Calculated properties

According to r²SCAN+rVV10, vacancy-compensated Al-doped HfO<sub>2</sub> in the antipolar Pbca structure, 6.25% Al on cation sites, 1.56% V_O on O sites (coherent with the (111) plane of the polar phase at -3% biaxial strain, in its own most stable orientation, one SQS supercell (Hf<sub>30</sub>Al<sub>2</sub>O<sub>63</sub>)) has an average AIM (Bader) charge of Al of 2.60 e, an average AIM (Bader) charge of Hf of 2.72 e and an average AIM (Bader) charge of O of -1.38 e.
At the r²SCAN+rVV10 level, AlN in the flat-layer P6_3/mmc-type hexagonal structure (planarity imposed), 16.7% of cation sites occupied by Er (zero stress, one Al<sub>40</sub>Er<sub>8</sub>N<sub>48</sub> special quasirandom structure (SQS)) shows an average AIM (Bader) charge of Al of 2.51 e, an average AIM (Bader) charge of Er of 1.89 e and an average AIM (Bader) charge of N of -2.41 e.
According to r²SCAN+rVV10, wurtzite Al<sub>0.67</sub>Sc<sub>0.33</sub>N co-doped with Ti on 8.33% of cation sites and C on 8.33% of anion sites (zero stress, one Al<sub>28</sub>Sc<sub>16</sub>Ti<sub>4</sub>C<sub>4</sub>N<sub>44</sub> special quasirandom structure (SQS)) has an average AIM (Bader) charge of Al of 2.49 e, an average AIM (Bader) charge of Sc of 1.88 e, an average AIM (Bader) charge of Ti of 1.91 e, an average AIM (Bader) charge of N of -2.23 e and an average AIM (Bader) charge of C of -2.28 e.
At the r²SCAN+rVV10 level, wurtzite AlN with B on 20.8% of the cation sites (stress-free, one quasi-random Al38B10N48 cell) shows an average AIM (Bader) charge of Al of 2.50 e, an average AIM (Bader) charge of B of 2.20 e and an average AIM (Bader) charge of N of -2.44 e.
According to r²SCAN+rVV10, Al<sub>0.67</sub>Sc<sub>0.33</sub>N in the flat-layer P6_3/mmc-type hexagonal structure (planarity imposed), 8.33% of cation sites occupied by Ga (-2% biaxial strain relative to the wurtzite phase's (0001) plane, one Al<sub>28</sub>Sc<sub>16</sub>Ga<sub>4</sub>N<sub>48</sub> SQS cell) has an average AIM (Bader) charge of Al of 2.52 e, an average AIM (Bader) charge of Sc of 1.84 e, an average AIM (Bader) charge of Ga of 1.67 e and an average AIM (Bader) charge of N of -2.22 e.
According to r²SCAN+rVV10, AlN in the flat-layer P6_3/mmc-type hexagonal structure (planarity imposed), 8.33% of cation sites occupied by La (+1% biaxial strain relative to the wurtzite phase's (0001) plane, one Al<sub>44</sub>La<sub>4</sub>N<sub>48</sub> SQS cell) has an average AIM (Bader) charge of Al of 2.51 e, an average AIM (Bader) charge of La of 1.77 e and an average AIM (Bader) charge of N of -2.45 e.
According to r²SCAN+rVV10, zinc blende AlN with Cr on 8.33% of the cation sites (stress-free, one quasi-random Al44Cr4N48 cell) has an average AIM (Bader) charge of Al of 2.49 e, an average AIM (Bader) charge of Cr of 1.54 e and an average AIM (Bader) charge of N of -2.41 e.
According to r²SCAN+rVV10, AlN constrained to the flat-layered hexagonal structure with Sc (16.7% of total cations) progressively filling consecutive cation layers stacked along [0001] (fully relaxed Al<sub>40</sub>Sc<sub>8</sub>N<sub>48</sub> supercell) has an average AIM (Bader) charge of Al of 2.52 e, an average AIM (Bader) charge of Sc of 1.87 e and an average AIM (Bader) charge of N of -2.41 e.
According to r²SCAN+rVV10, wurtzite AlN with Be on 8.33% of the cation sites and Zr on 8.33% of the cation sites (stress-free, one quasi-random Al40Be4Zr4N48 cell) has an average AIM (Bader) charge of Al of 2.50 e, an average AIM (Bader) charge of Be of 1.73 e, an average AIM (Bader) charge of Zr of 2.29 e and an average AIM (Bader) charge of N of -2.42 e.
At the r²SCAN+rVV10 level, layered h-AlN (constrained flat) with 12.5 cat.% Zn and charge-compensating nitrogen vacancies (4.17% of N sites) (zero stress, one Al<sub>42</sub>Zn<sub>6</sub>N<sub>46</sub> special quasirandom structure (SQS)) shows an average AIM (Bader) charge of Al of 2.52 e, an average AIM (Bader) charge of Zn of 1.07 e and an average AIM (Bader) charge of N of -2.44 e.
According to r²SCAN+rVV10, wurtzite-type AlN with magnesium substituted on 25% and germanium on 25% of the cation sites (zero stress, one Al<sub>24</sub>Mg<sub>12</sub>Ge<sub>12</sub>N<sub>48</sub> special quasirandom structure (SQS)) has an average AIM (Bader) charge of Al of 2.50 e, an average AIM (Bader) charge of Mg of 1.70 e, an average AIM (Bader) charge of Ge of 2.05 e and an average AIM (Bader) charge of N of -2.19 e.
At the r²SCAN+rVV10 level, antipolar orthorhombic (Pbca) ZrO2 with Al on 6.25% of the cation sites and Ta on 6.25% of the cation sites (stress-free, one quasi-random Zr28Al2Ta2O64 cell) shows an average AIM (Bader) charge of Al of 2.60 e, an average AIM (Bader) charge of Zr of 2.69 e, an average AIM (Bader) charge of Ta of 3.04 e and an average AIM (Bader) charge of O of -1.35 e.